Computed values

Formula  Space group  Case  Theory  Remark  Maximum zone-center phonon frequency (no LO-TO splitting) [cm⁻¹]
O2 Pd1 Rb2  Immm  -  DFT (r2SCAN)  without LO-TO splitting  505
B2 Ir3 Pu1  P6/mmm  -  DFT (LDA)  without LO-TO splitting  666
C2H2N2S  Pnma  at 2 GPa  HSE06+D3(BJ)  without LO-TO splitting  3508
Fe1 Se6 Zr3  R-3  -  PET-OMat-S (machine-learned potential)  without LO-TO splitting  248
As1 Mg1 Sb1 Si1  I2_12_12_1  -  PET-MAD-S 1.6 (machine-learned potential)  without LO-TO splitting  362
C1 Nb2 V1  P6_3/mmc  -  SevenNet-l3i5 (machine-learned potential)  without LO-TO splitting  604
Ba1 Bi1  P-6m2  -  DFT-PBEsol  without LO-TO splitting  100
Fe1 Ga6 Ge2  P-62m  -  MACE-MPA-0 (machine-learned potential)  without LO-TO splitting  195
Ni1 O6 Ta2  Cmmm  -  PET-OMat-S (machine-learned potential)  not the ground state; without LO-TO splitting  860
Cd2Be3O5  I-4m2  -  MACE-MPA-0 (machine-learned potential)  without LO-TO splitting  764
Co1 In6 Ni1 Pd4  I4/mmm  -  SevenNet-0 (machine-learned potential)  without LO-TO splitting  169
Cu1 In1 Mg2 S4  I-42m  -  DFT-PBEsol  without LO-TO splitting  354